Calculated properties

HSE06 run on η-AuSn4(100) surface (Ccce, No. 68), 9.8 Å thick finished: work function φ = 4.24 eV
r2SCAN+D3(BJ) run on B3 MgSe, tin replacing magnesium (Sn_Mg), 1 out of 27 (remark: doubtful: it includes the strain energy of another functional's geometry) finished: ΔE_sub = 3.22 eV